First-principles data

O vacancy with 2 neighboring O replaced by 2 N, near the a-SiO2/a-InGaZnO4 interface, depth in a-InGaZnO4 = 3.3 Å, relative to interface 1
functional: HSE06
remark: one site in one model; the glass itself may hold the carrier; includes a wider rearrangement of the stack; an unsure charge correction; this method missed its lab check
trap energy E_T − E_V for the +6/+5 transition, with respect to the a-InGaZnO4 valence band: 1.74 eV
trap energy E_T − E_V for the +5/0 transition, with respect to the a-InGaZnO4 valence band: 2.18 eV